{"compound": "clean TiN(100) after replacing N with 2 O at 11.2 nm⁻²", "system": "recoil ejection of Ti from the surface, Ti atom 0.44 Å below the topmost atom, with 5 Ti-O bonds to the surface, recoil along the outward surface normal, 0.71 nm² cell, 0 K", "method": "RPBE on r2SCAN geometries", "remark": "not checked against measurements; the free atom's calculated spin isn't the real one's", "energy to remove a neutral Ti atom to infinity without relaxation [eV]": 11.98}
{"compound": "Cl-modified Al(100) (0.8 Cl nm⁻² added to the bare surface)", "system": "recoil ejection of Cl from the surface, topmost Cl, bonded to 2 Al atoms of the slab, initial velocity along the outward normal, 1.27 nm² supercell, T = 0 K", "method": "RPBE on r2SCAN geometries", "remark": "the same calculation in r2SCAN missed its lab check on differences between elements' cohesive energies", "energy to remove a neutral Cl atom to infinity without relaxation [eV]": 3.10}
{"compound": "reconstructed bare monoclinic HfO₂(001) with O then replaced by S at 8.5 per nm²", "system": "recoil ejection of HfS4 from the surface, HfS₄ with its shared ligands kicked outward normal to the surface, its Hf bonded to 2 surface O atoms and its S atoms making 7 bonds to surface Hf, Hf 1.38 Å under the uppermost atom, 1.06 nm², 0 K", "method": "RPBE on r2SCAN geometries", "remark": "not checked against measurements", "unrelaxed removal energy of neutral HfS₄ (all atoms fixed) [eV]": 17.06}
{"compound": "adsorbate-free TaC(100)", "system": "recoil ejection of Ta from the surface, Ta atom 0.18 Å below the topmost atom, with 5 Ta-C bonds to the surface, recoil along the outward surface normal, 0.79 nm² cell, 0 K", "method": "r2SCAN+rVV10 on r2SCAN geometries", "remark": "not checked against measurements", "energy to remove a neutral Ta atom to infinity without relaxation [eV]": 13.28}
{"compound": "Ru(0001), with a quarter layer of O in hcp hollows (2×2)", "system": "recoil ejection of Ru from the surface, kick along the outward normal to Ru, 10 Ru-Ru and 1 Ru-O bonds to the surface, 1.14 Å below the highest atom, 1.01 nm² cell at 0 K", "method": "r²SCAN", "remark": "this method missed its lab check on differences between elements' cohesive energies", "energy to remove a neutral Ru atom to infinity without relaxation [eV]": 8.58}
{"compound": "F-modified Mo(100) (7.6 F nm⁻² added to the bare surface)", "system": "recoil ejection of MoF from the surface, kick along the outward normal to the group MoF as a whole with ligands that it shared with its neighbours, which has 8 Mo-Mo and 1 F-Mo bonds to the surface and whose Mo lies 1.60 Å below the highest atom, 0.79 nm² cell at 0 K", "method": "RPBE on r2SCAN geometries", "remark": "the same calculation in r2SCAN missed its lab check on differences between elements' cohesive energies", "unrelaxed removal energy of neutral MoF (all atoms fixed) [eV]": 6.40}
{"compound": "amorphous SiO₂ with 2.1 OSiMe3 and 2.1 OH groups per nm²", "system": "recoil ejection of H from the surface, H knocked outward at 0° to the surface normal, starting 3.80 Å below the highest atom, 1 H-O bond to the substrate, 1.45 nm² supercell at 0 K", "method": "r²SCAN", "remark": "not checked against measurements; a learned potential made the glass", "energy to remove a neutral H atom to infinity without relaxation [eV]": 5.56}
{"compound": "reconstructed bare β-Ga₂O₃(010)", "system": "recoil ejection of Ga from the surface, 1.37 nm² cell at 0 K, Ga with 4 Ga-O bonds to the surface lying 0.29 Å below the highest atom, kick at 25° from the outward normal and a random open azimuth", "method": "r2SCAN+rVV10 on r2SCAN geometries", "remark": "not checked against measurements", "energy to remove a neutral Ga atom to infinity without relaxation [eV]": 11.38}
{"compound": "H-terminated Si(100)-(2×1) (initially one H per dimer atom) with 3.4 H atoms per nm² replaced by I", "system": "recoil ejection of SiI from the surface, outward momentum normal to the surface imparted to the entire SiI moiety, attached via 3 Si–Si bonds with its Si lying 2.27 Å beneath the topmost atom, 1.18 nm² simulation cell, 0 K", "method": "PBEsol on r2SCAN geometries", "remark": "the same calculation in r2SCAN missed its lab check on differences between elements' cohesive energies", "unrelaxed removal energy of neutral SiI (all atoms fixed) [eV]": 6.43}
{"compound": "Cl-covered GaN(0001), θ = 0.75 per top Ga atom", "system": "recoil ejection of Ga from the surface, kick along the outward normal to Ga, 3 Ga-N and 2 Ga-Cl bonds to the surface, 2.12 Å below the highest atom, 1.05 nm² cell at 0 K", "method": "HSE06 on r2SCAN geometries", "remark": "not checked against measurements", "energy to remove a neutral Ga atom to infinity without relaxation [eV]": 10.26}
{"compound": "fluorinated α-Al2O3(0001), with 15.3 bridging F per nm², then modified (O replaced by 2 F: 0.7 per nm²)", "system": "recoil ejection of F from the surface, F recoil perpendicular to and away from the surface, outermost site, 1 F–Al surface bond, cell area 1.37 nm², 0 K", "method": "r²SCAN", "remark": "not checked against measurements", "energy to remove a neutral F atom to infinity without relaxation [eV]": 7.04}
{"compound": "monolayer of MoS2, then modified (S replaced by 2 O: 2.9 per nm²)", "system": "recoil ejection of SO from the surface, center-of-mass impulse on SO along the outward normal, with its S atom 0.87 Å below the highest atom and 2 S-O bonds to the substrate, cell area 1.40 nm², T = 0 K", "method": "r2SCAN+rVV10 on r2SCAN geometries", "remark": "not checked against measurements", "unrelaxed removal energy of neutral SO (all atoms fixed) [eV]": 3.75}